With scalar-relativistic r2SCAN, we obtain for the Sn–Au pair (neutral atoms, isolated) (lowest electronic state found, spin-unrestricted) a ⟨S²⟩(R = 0.4 Å) of 0.76, a ⟨S²⟩(R = 0.45 Å) of 0.75, a ⟨S²⟩(R = 0.5 Å) of 0.75, a ⟨S²⟩(R = 0.6 Å) of 1.76, a ⟨S²⟩(R = 0.7 Å) of 0.76 and a ⟨S²⟩(R = 0.8 Å) of 0.75.
With scalar-relativistic r2SCAN, we obtain for an isolated system of two neutral sodium atoms (lowest electronic state found, spin-unrestricted) a ⟨S²⟩(R = 0.8 Å) of 0.00, a ⟨S²⟩(R = 0.9 Å) of 0.00, a ⟨S²⟩(R = 1 Å) of 0.00, a ⟨S²⟩(R = 1.1 Å) of 0.00, a ⟨S²⟩(R = 1.2 Å) of 0.00 and a ⟨S²⟩(R = 1.3 Å) of 0.00.
With scalar-relativistic r2SCAN, we obtain for the As–Pd pair (neutral atoms, isolated) (lowest electronic state found, spin-unrestricted) a ⟨S²⟩(R = 0.7 Å) of 0.76, a ⟨S²⟩(R = 0.8 Å) of 0.76, a ⟨S²⟩(R = 0.9 Å) of 0.75, a ⟨S²⟩(R = 1 Å) of 3.76, a ⟨S²⟩(R = 1.1 Å) of 3.76 and a ⟨S²⟩(R = 1.2 Å) of 3.76.
With scalar-relativistic r2SCAN, we obtain for an isolated system of two neutral strontium atoms (lowest electronic state found, spin-unrestricted) a ⟨S²⟩(R = 0.3 Å) of 1.00, a ⟨S²⟩(R = 0.35 Å) of 0.00, a ⟨S²⟩(R = 0.4 Å) of 0.00, a ⟨S²⟩(R = 0.45 Å) of 0.00, a ⟨S²⟩(R = 0.5 Å) of 2.00 and a ⟨S²⟩(R = 0.6 Å) of 0.00.